The (11-20) surface of WC-type VN (P-6m2) (8.1 Å film) was studied in PBE (remark: doubtful: it includes the strain energy of another functional's geometry), where its surface energy γ equals 3.30 J m⁻².
The (100) surface plane of TaNbN2 (Imm2) (8.9 Å film) was studied in rev-vdW-DF2 (remark: doubtful: it includes the strain energy of another functional's geometry), where its surface energy γ equals 3.39 J m⁻².
The (110) surface plane of MgCdSe2 (I-42d) (12.7 Å film) was studied in r2SCAN (remark: doubtful: it includes the strain energy of another functional's geometry), where its surface energy γ equals 0.45 J m⁻².
Within r2SCAN, the (100) surface plane of Sc4InN5 (C2/m) (4.6 Å film) is found to have a surface energy γ of 3.50 J m⁻².
The (110) surface plane of L10 PdAu (P4/mmm) (10.0 Å film) was studied in PBEsol, where its surface energy γ equals 1.64 J m⁻².
The (010) surface plane of W3Ge2Si4 (C2/m) (6.8 Å film) was studied in SCAN (remark: doubtful: it includes the strain energy of another functional's geometry), where its surface energy γ equals 2.31 J m⁻².
Within PBE+D3, the (110) surface plane of rutile-type silicon dioxide (15.0 Å film) (remark: doubtful: it includes the strain energy of another functional's geometry) is found to have a surface energy γ of 1.66 J m⁻². Experimentally, SiO2 (amorphous) has a mean surface energy of 0.259 J/m² (296 K, surface in air, HF solution calorimetry).
The (11-20) surface plane of Si5CGe4 (R3m) (5.6 Å film) was studied in LDA (remark: doubtful: it includes the strain energy of another functional's geometry), where its surface energy γ equals 0.98 J m⁻².
Within PBEsol, the (100) surface of InAlN2 (Pna21) (5.7 Å film) is found to have a surface energy γ of 1.65 J m⁻².
Within PBE, the (11-20) surface plane of Ti2PBr (P-6m2) (10.1 Å film) is found to have a surface energy γ of 1.13 J m⁻².
The (010) surface plane of PdPTe (Cm) (9.1 Å film) was studied in MACE-MPA-0 (machine-learned potential) (remark: doubtful), where its surface energy γ equals 0.39 J m⁻².
Within PBEsol, the (100) surface plane of VPtNi (Imm2) (4.0 Å film) is found to have a surface energy γ of 2.74 J m⁻².